Calculated properties

Formula & Space group & Case & Functional & Density of states within about 0.2 eV of the Fermi energy [states/eV per atom] & E_strained − E_unstrained [meV/atom] & Average in-plane stress (σ_xx + σ_yy)/2 (tensile > 0) [GPa] \\
\hline
Hf₅Ga₂C₃ & #166 & -1.6% biaxial strain parallel to (10-10) & PBEsol & 0.263 & 9.174 & -6.069 \\